{"formula": "Rb2NbVO6", "sg": "P21/m", "xc": "r²SCAN", "ρ_calc [g/cm³]": 4.01, "energy above the convex hull of competing phases [meV atom⁻¹]": 10, "atomisation energy per atom [eV atom⁻¹]": 5.59}
{"formula": "LiY2Ga", "sg": "Fm-3m", "xc": "GGA-PBEsol", "ρ_calc [g/cm³]": 4.67, "total DOS at the Fermi energy [per eV per atom]": 0.71}
{"formula": "Ba3(BO3)2", "sg": "R-3c", "xc": "r2SCAN+rVV10", "ρ_calc [g/cm³]": 5.09, "energy above the convex hull of competing phases [meV atom⁻¹]": -91, "atomisation energy per atom [eV atom⁻¹]": 6.38}
{"formula": "delafossite CuAlO2", "sg": "R-3m", "xc": "r2SCAN+rVV10", "ρ_calc [g/cm³]": 5.18, "energy above the convex hull of competing phases [meV atom⁻¹]": -24, "atomisation energy per atom [eV atom⁻¹]": 5.72, "experiment": "density = 5.104 g/cm³ (rhombohedral, X-ray)"}
{"formula": "Pb2NbS2", "sg": "R3m", "xc": "r2SCAN+rVV10", "ρ_calc [g/cm³]": 8.12, "energy above the convex hull of competing phases [meV atom⁻¹]": 37, "atomisation energy per atom [eV atom⁻¹]": 4.64, "total DOS at the Fermi energy [per eV per atom]": 0.36}
{"formula": "Tl2Mo3Te3", "sg": "P-6m2", "xc": "r2SCAN+rVV10", "ρ_calc [g/cm³]": 8.18, "energy above the convex hull of competing phases [meV atom⁻¹]": 112, "atomisation energy per atom [eV atom⁻¹]": 3.98, "total DOS at the Fermi energy [per eV per atom]": 0.76}
{"formula": "Li9Pb7", "sg": "P4/mmm", "xc": "r²SCAN", "ρ_calc [g/cm³]": 7.31, "energy above the convex hull of competing phases [meV atom⁻¹]": 18, "atomisation energy per atom [eV atom⁻¹]": 2.44, "total DOS at the Fermi energy [per eV per atom]": 0.29}
{"formula": "BaB2O4", "sg": "Aea2", "xc": "r²SCAN", "ρ_calc [g/cm³]": 3.75, "atomisation energy per atom [eV atom⁻¹]": 6.57, "experiment": "BaB2O4 (β, R3c): density = 3.849 g/cm³"}
{"formula": "Tc2PH", "sg": "P63/mmc", "xc": "r²SCAN", "ρ_calc [g/cm³]": 8.77, "atomisation energy per atom [eV atom⁻¹]": 4.86, "total DOS at the Fermi energy [per eV per atom]": 0.551}
{"formula": "KSn2SbTe4", "sg": "R-3m", "xc": "r2SCAN+rVV10", "ρ_calc [g/cm³]": 5.62, "atomisation energy per atom [eV atom⁻¹]": 3.04}
{"formula": "ScInS2Cl2", "sg": "Pmm2", "xc": "r2SCAN+rVV10", "ρ_calc [g/cm³]": 3.47, "atomisation energy per atom [eV atom⁻¹]": 4.29}
{"formula": "Y3Zn11", "sg": "Immm", "xc": "r²SCAN", "ρ_calc [g/cm³]": 6.71, "energy above the convex hull of competing phases [meV atom⁻¹]": -1, "atomisation energy per atom [eV atom⁻¹]": 2.42, "total DOS at the Fermi energy [per eV per atom]": 0.41}
{"formula": "MgNbPt", "sg": "F-43m", "xc": "r²SCAN", "ρ_calc [g/cm³]": 8.86, "energy above the convex hull of competing phases [meV atom⁻¹]": 311, "atomisation energy per atom [eV atom⁻¹]": 4.95, "total DOS at the Fermi energy [per eV per atom]": 1.16}
{"formula": "ordered CaGa1.5Al0.5", "sg": "P-6m2", "xc": "r²SCAN", "ρ_calc [g/cm³]": 3.79, "energy above the convex hull of competing phases [meV atom⁻¹]": 33, "atomisation energy per atom [eV atom⁻¹]": 3.22, "total DOS at the Fermi energy [per eV per atom]": 0.44}
{"formula": "LuCuSi", "sg": "P63mc", "xc": "GGA-PBEsol", "ρ_calc [g/cm³]": 8.88, "total DOS at the Fermi energy [per eV per atom]": 0.18}
{"formula": "RbYbBr3", "sg": "Pnma", "xc": "r²SCAN", "ρ_calc [g/cm³]": 4.71, "energy above the convex hull of competing phases [meV atom⁻¹]": -18, "atomisation energy per atom [eV atom⁻¹]": 3.50}
{"formula": "RhH", "sg": "P42/mmc", "xc": "GGA-PBEsol", "ρ_calc [g/cm³]": 10.03, "total DOS at the Fermi energy [per eV per atom]": 1.05}
{"formula": "TlReO4", "sg": "I41/amd", "xc": "r²SCAN", "ρ_calc [g/cm³]": 6.02, "energy above the convex hull of competing phases [meV atom⁻¹]": 32, "atomisation energy per atom [eV atom⁻¹]": 5.13, "experiment": "TlReO4 (phase not stated): density = 6.89 g/cm³"}
{"formula": "Na2RhSb", "sg": "F-43m", "xc": "r²SCAN", "ρ_calc [g/cm³]": 5.95, "energy above the convex hull of competing phases [meV atom⁻¹]": 293, "atomisation energy per atom [eV atom⁻¹]": 2.73, "total DOS at the Fermi energy [per eV per atom]": 0.62}
{"formula": "Pd2CdH2", "sg": "I4/mmm", "xc": "r²SCAN", "ρ_calc [g/cm³]": 10.10, "energy above the convex hull of competing phases [meV atom⁻¹]": 132, "atomisation energy per atom [eV atom⁻¹]": 2.90, "total DOS at the Fermi energy [per eV per atom]": 0.23}
{"formula": "Sb2O2(SO4)", "sg": "C2", "xc": "r2SCAN+D4", "ρ_calc [g/cm³]": 4.44, "energy above the convex hull of competing phases [meV atom⁻¹]": 29, "experiment": "Sb2O2(SO4) (phase not stated): density = 4.89 g/cm³ (298 K)"}
{"formula": "Pb3Sb2Te6", "sg": "P2/m", "xc": "r2SCAN+rVV10", "ρ_calc [g/cm³]": 6.93, "energy above the convex hull of competing phases [meV atom⁻¹]": 30, "atomisation energy per atom [eV atom⁻¹]": 3.02}
{"formula": "LiScRuGe", "sg": "F-43m", "xc": "r²SCAN", "ρ_calc [g/cm³]": 6.30, "energy above the convex hull of competing phases [meV atom⁻¹]": 181, "atomisation energy per atom [eV atom⁻¹]": 4.42, "total DOS at the Fermi energy [per eV per atom]": 0.71}
{"formula": "Sr2(NO3)(OH)3", "sg": "P-62m", "xc": "r²SCAN", "ρ_calc [g/cm³]": 3.57, "energy above the convex hull of competing phases [meV atom⁻¹]": -21, "atomisation energy per atom [eV atom⁻¹]": 4.40}